{"compound": "dangling bond of Si3≡Si• type near the Si(001)/HfSiO₄ interface", "system": "0.6 Å into the Si from interface 1, the upper (001) face of Si against HfSiO4, total charge 0, reaction: Si-H + HCl → Si-Cl + H2", "method": "r2SCAN + harmonic transition-state theory", "remark": "one path at one site in one model; only H's modes are counted; no tunnelling; not checked against measurements", "deuterium kinetic isotope effect (kH/kD) on the forward rate constant at 125 °C": 1.6, "deuterium kinetic isotope effect (kH/kD) on the forward rate constant at 400 °C": 1.5, "kH/kD for the reverse reaction at 125 °C": 1.7, "kH/kD for the reverse reaction at 400 °C": 1.7}
{"compound": "C3≡Si• dangling bond near the SiO₂/4H-SiC(11̄00) interface", "system": "0.2 Å into the 4H-SiC from interface 1, total charge 0, reaction: Si• + H2O → Si-OH + H", "method": "r2SCAN + harmonic transition-state theory", "remark": "one path at one site in one model; only H's modes are counted; no tunnelling; not checked against measurements", "deuterium kinetic isotope effect (kH/kD) on the forward rate constant at 125 °C": 7.2, "deuterium kinetic isotope effect (kH/kD) on the forward rate constant at 400 °C": 3.2}
{"compound": "O-vacancy defect near the Al₂O₃–In₀.₅Ga₀.₅As(001) (cation-terminated) interface", "system": "0.0 Å into the amorphous Al2O3 from interface 2, the lower cation-terminated (001) face of In0.5Ga0.5As against Al2O3, total charge +1, reaction: H in the O vacancy → the vacancy + H on a nearby anion", "method": "r2SCAN + harmonic transition-state theory", "remark": "one path at one site in one model; only H's modes are counted; no tunnelling; not checked against measurements", "deuterium kinetic isotope effect (kH/kD) on the forward rate constant at 125 °C": 2.0, "deuterium kinetic isotope effect (kH/kD) on the forward rate constant at 400 °C": 1.6}
{"compound": "V_O near the HfO₂/Si(001) interface", "system": "2.7 Å into the amorphous HfO2 from interface 1, the upper (001) face of Si against HfO2, total charge +2, reaction: H in the O vacancy + H on a nearby anion → the vacancy + H2", "method": "r2SCAN + harmonic transition-state theory", "remark": "one path at one site in one model; only H's modes are counted; no tunnelling; not checked against measurements", "deuterium kinetic isotope effect (kH/kD) on the forward rate constant at 125 °C": 2.4, "deuterium kinetic isotope effect (kH/kD) on the forward rate constant at 400 °C": 2.0, "kH/kD for the reverse reaction at 125 °C": 1.9, "kH/kD for the reverse reaction at 400 °C": 1.9}